## Mo3Si in Pm-3n, Ni in solid solution, chemical-potential range limited by precipitation of the pure elements or by vacancies forming spontaneously, without other compounds as competing phases
RPBE on r²SCAN geometries results
remark: not checked against measurements
equilibrium E_a for interstitial diffusion from the ground-state site, Mo-rich: 5.09 eV
equilibrium E_a for interstitial diffusion from the ground-state site, Si-rich: 4.20 eV